First-principles data

1. a-InGaZnO4 cooled at a rate of 3 × 10¹² K/s, In atom (neighbours O at 2.00, 2.06 and 2.23 Å; H at 1.83 Å; nearest metal Zn at 3.24 Å; 1.83 Å from the defect) at an O vacancy holding one H (charge +1; as H on metal; the missing O was bonded to 2 In and 1 Zn; nearest metals Zn at 2.1 Å, In at 2.1 Å, In at 2.1 Å, Ga at 3.0 Å and Zn at 3.5 Å): HSE06 on r²SCAN geometries (remark: such values missed their lab check, which had only other elements; a learned potential made the glass) ¹¹⁵In NQCC (C_Q) -364 MHz, ηQ 0.74
2. bare W(110), reaction OMe* + H* → MeOH (ligand's removal by adsorbed hydrogen; following MeOH → OMe* + H*), 1.13 nm² cell: RPBE//r²SCAN+rVV10 (remark: not checked against measurements) ΔE to the non-interacting products (reaction energy) 1.49 eV, ΔEr to the adsorbed product state, prior to desorption 1.40 eV, desorption energy of the gaseous product 0.08 eV
3. gas-phase electron-impact dissociative ionization e + HCOF → HCO⁺ + F + 2e: r²SCAN-D4//ωB97X-D3(BJ) (remark: not checked against measurements) 0 K thermochemical threshold energy 13.56 eV
4. gaseous ZrCl(NH2), name: amidochlorozirconium: ωB97M-V//ωB97X-D3(BJ) (remark: a ground state's spin is unsure) Zr 5s AO contribution to the ionized MO (vertical ionization) 57 %, Zr 4d AO contribution to the ionized MO (vertical ionization) 35 %, weight of the vertical-ionisation hole orbital outside the span of the occupied free-atom shells 6 %, root-mean-square (RMS) radius of the orbital from which the electron is removed in vertical ionization 1.8 Å
5. ZnO (wurtzite), Mg content 50% of cation sites, (0001)-oriented film at +2% biaxial strain, single Zn24Mg24O48 special quasirandom structure, monodomain: DFT-PBEsol (remark: the same calculation in r2SCAN+rVV10 missed its lab check) out-of-plane d33,f of a substrate-clamped film 16.17 pm/V
6. c-BN, V_{B} defect, most stable geometry for each charge state: DFT-HSE06 (remark: not checked against measurements) defect relaxation volume in charge state -1 at EF = E_VBM 1.7 Å^3, relaxation volume ΔV_rel of the -1 charge state, Fermi energy at the conduction band edge 1.1 Å^3, (dE_f/dε_∥)_min over orientations, (001) biaxial strain, tension positive, q = -1, EF = E_VBM -101 meV/%, biaxial strain coefficient of the defect formation energy ((001) plane, tensile positive), highest value over all orientations, charge state -1, Fermi energy at the valence-band edge -48 meV/%, strain sensitivity of the defect formation energy under [110] uniaxial tensile stress, signed minimum over orientations (q = -1, Fermi level at VBM) -92 meV/%, maximum strain derivative of the defect formation energy over orientations, uniaxial tension along [110], charge state -1, Fermi level at the VBM -10 meV/%
7. dissociative (e,2e) reaction of gas-phase TaF2Cl3 leading to neutral TaFCl3 and the F⁺ ion: B2GP-PLYP-D3(BJ)//ωB97X-D3(BJ) (remark: not checked against measurements) 0 K thermochemical threshold energy 22.99 eV
8. amorphous In-Ga-Zn oxide (In:Ga:Zn = 1:4:1), O atom (bonded to 1 In and 2 Ga at 1.84 to 2.07 Å), defect-free, quenched sample 1: r²SCAN with semicore states (remark: such values missed their lab check; a learned potential made the glass) ¹⁷O quadrupolar coupling constant C_Q 4.92 MHz
9. gas-phase dissociative electron attachment e⁻ + HfCp2Me → HfCp2⁻ + CH3: ωB97M-V//ωB97X-D3(BJ) (remark: not checked against measurements) 0 K thermochemical threshold energy 3.21 eV
10. Ta2N [P-3m1, trigonal], randomly placed O atoms on N sites, 12.1 defects per 100 lattice sites, i.e. 36% of the N sublattice: r²SCAN on PBEsol geometries (remark: a cell changed shape, which a film might not allow) N(EF) 0.40 states/(eV atom)
11. H loss from adsorbed C2H4 to give CH2CH* and H* on the Al/Sc termination of Al3Sc(111) after preadsorption of 13.8 N atoms nm⁻², surface cell area 1.16 nm²: harmonic transition-state theory on optB88-vdW//rev-vdW-DF2 (remark: the same calculation in rev-vdW-DF2 missed its lab check on clean surfaces' barriers; the surface itself rearranges; the layer rearranges into a lower form than its reference; the layer has a lower arrangement that the search missed; the barrier may be too high, as the path starts above the reactants' lowest state; counts from the reactant's rearranged layer; the top may be too high, as its layer is in a higher form than the reactant's; the layer is metastable) log10 of the forward rate constant in s⁻¹ at 200 °C -7.6, log10 of the forward rate constant in s⁻¹ at 300 °C -4.0, log10 of the forward rate constant in s⁻¹ at 400 °C -1.5
12. α-quartz SiO2 [P3221], C on Si's site next to F on O's site, charge -1, C1 symmetry, local vibrational mode: the highest of 3, in a phonon gap: PBEsol at r²SCAN's lattice (remark: its lab check passed, but had no case like this) harmonic vibrational frequency 993 cm^-1
13. gaseous S2Cl2⁻, doublet, anion of: disulfur dichloride: ωB97X-D3(BJ) zero-point energy EZP 0.093 eV
14. bare Mo(110), (dimethylamino)dimethyl(octyl)silane adsorbed, 1.54 nm² cell: optB88-vdW//r²SCAN+rVV10 (remark: not checked against measurements; crowded by its periodic images) adsorption energy of the intact molecule, negative when bound -2.00 eV
15. bare β-Ga2O3(010), reaction Ga(CF3COO)2* + CF3COOH(g) → Ga(CF3COO)3* + H* (on O) at a top Ga atom (originally bonded to 3 O), 1.37 nm² cell: rev-vdW-DF2//r²SCAN+rVV10 (remark: not checked against measurements; a state may be metastable; crowded by its periodic images; the surface is metastable, as it has a lower form) reaction energy ΔE for taking up the ligand -1.78 eV
16. interstitial Na atom in low-density a-SiO2, EF at midgap: r²SCAN+rVV10 on r²SCAN geometries (remark: not checked against measurements; the glass is a bond-switching model) ground-state charge state 1 e